{"formula": "In3Al2BN6", "sg": "P31m, No. 157", "case": "+1% uniaxial strain along [0001]", "xc": "PBE", "calculated lowest direct bandgap [eV]": 0.684}
{"formula": "Al3NP2", "sg": "I-4m2, No. 119", "xc": "r2SCAN", "Debye temperature from elastic constants [K]": 639.4}
{"formula": "PbFCl-type zirconium oxysulfide", "case": "-3.6% biaxial strain in the (110) plane", "xc": "MACE-MPA-0 (machine-learned potential)", "total energy per atom referenced to zero strain [meV/atom]": 39.59, "average in-plane stress (σxx + σyy)/2 (tensile > 0) [GPa]": -13.34}
{"formula": "CuInTe2", "sg": "I-42d", "xc": "PBEsol", "Hill-averaged shear modulus GH [GPa]": 20.70, "Young's modulus (Voigt–Reuss–Hill average) [GPa]": 54.64, "C11 [GPa]": 68.05, "C12 [GPa]": 42.74, "C13 [GPa]": 41.40, "C33 [GPa]": 67.10, "experiment": "Young's modulus 64 GPa (chalcopyrite, ultrasound)"}
{"formula": "BiAlO3", "sg": "I4/mcm", "xc": "SevenNet-0+D3(BJ) (machine-learned potential)", "volume [Å^3/atom]": 10.7}
{"formula": "HfSn2GeO8", "sg": "Pmmm, No. 47", "xc": "PBEsol", "compression modulus [GPa]": 205}
{"formula": "BiF3", "sg": "Fm-3m", "xc": "revPBE+D3", "heat of formation [eV atom⁻¹]": -2.36, "experiment": "formation enthalpy -904 kJ/mol (cubic)"}
{"formula": "Sc3AuN", "sg": "Pm-3m", "xc": "PET-OMat-S (machine-learned potential)", "heat of formation [eV atom⁻¹]": -1.18}
{"formula": "RuCuAl4", "sg": "P4/mmm, No. 123", "xc": "PBEsol", "heat of formation [eV atom⁻¹]": -0.27}
{"formula": "Mg4YMn", "sg": "Cmcm, No. 63", "xc": "PBE", "heat of formation [eV atom⁻¹]": 0.07}
{"formula": "bismuth telluride iodide (BiTeI)", "case": "two-dimensional structure", "xc": "WC+SOC", "direction-averaged hole mass mh (harmonic mean) [m_e]": 0.712}
{"formula": "VWMo2Si8", "sg": "I-4m2, No. 119", "xc": "PET-OMAD-S (machine-learned potential)", "Hill-averaged shear modulus GH [GPa]": 156.3, "Young's modulus (Voigt–Reuss–Hill average) [GPa]": 371.3, "C11 [GPa]": 414.5, "C12 [GPa]": 60.30, "C13 [GPa]": 94.36, "C33 [GPa]": 461.3}
{"formula": "ZnCr2O2Se2", "sg": "Cm, No. 8", "case": "spins ferromagnetic", "xc": "PBEsol", "volume [Å^3/atom]": 15.5}
{"formula": "Y2Fe2O3S3", "sg": "P-4m2", "xc": "MACE-MPA-0 (machine-learned potential)", "volume [Å^3/atom]": 16.9}
{"formula": "Cu4BN2Cl", "sg": "P4/mmm, No. 123", "xc": "MACE-MPA-0 (machine-learned potential)", "heat of formation [eV atom⁻¹]": 0.10}
{"formula": "ZrWMo4N6", "sg": "P3m1, No. 156", "case": "at 8 GPa", "xc": "MS2", "density of states within about 0.4 eV of the Fermi energy [states/eV per atom]": 0.393}